First-principles data

According to transition-state theory on HSE06-D3(BJ)//r2SCAN+rVV10 with a ωB97M-V cluster correction, the reaction O-H* + SiCl4 → O-SiCl3* + HCl (first ligand exchange) on Si(100)-(2×1) with one Si–OH and one Si–H on every dimer (same-side OH ordering along the row) (cell area 1.18 nm²) (remark: r2SCAN+rVV10 missed its lab check on barriers) has a log10 of the rate of crossing the barrier in s⁻¹ (from the gas at 1 Torr, per free site, 100 °C) of -2.1, a log10 of the rate of crossing the barrier in s⁻¹ (from the gas at 1 Torr, per free site, 200 °C) of -1.6, a log10 of the rate of crossing the barrier in s⁻¹ (from the gas at 1 Torr, per free site, 300 °C) of -1.2, a log10 of the rate of crossing the barrier in s⁻¹ (from the gas at 1 Torr, per free site, 400 °C) of -0.9, a log10 of the rate constant of crossing the barrier in s⁻¹ (from the adsorbed state, 100 °C) of 4.1 and a log10 of the rate constant of crossing the barrier in s⁻¹ (from the adsorbed state, 200 °C) of 5.7.
According to transition-state theory on rev-vdW-DF2//r2SCAN+rVV10, the ligand transfer F* + SOCl2 → Cl* + SOFCl, which hands Cl to a top Si atom (originally bonded to 3 O and 1 F) on α-cristobalite SiO2(101) with 4.9 F per nm² (1.63 nm² cell) (remark: r2SCAN+rVV10 missed its lab check on barriers) has a log10 of the rate of crossing the barrier in s⁻¹ (from the gas at 1 Torr, per free site, 150 °C) of -23.1, a log10 of the rate of crossing the barrier in s⁻¹ (from the gas at 1 Torr, per free site, 250 °C) of -18.5, a log10 of the rate of crossing the barrier in s⁻¹ (from the gas at 1 Torr, per free site, 350 °C) of -15.3, a log10 of the rate constant of crossing the barrier in s⁻¹ (from the adsorbed state, 150 °C) of -14.6, a log10 of the rate constant of crossing the barrier in s⁻¹ (from the adsorbed state, 250 °C) of -9.5 and a log10 of the rate constant of crossing the barrier in s⁻¹ (from the adsorbed state, 350 °C) of -6.1.